Calculated properties

1. orthorhombic TlAlVF₆ in Imma: r2SCAN+U Tl 6s orbital occupancy per atom 1.9, Tl 6s-band center vs. VBM (occupied states) -5.60 eV, Tl 6p orbital occupancy per atom 0.3, Tl 6p-band center vs. VBM (occupied states) -6.62 eV, Al 3p orbital occupancy per atom 0.5, Al 3p-band center vs. VBM (occupied states) -8.23 eV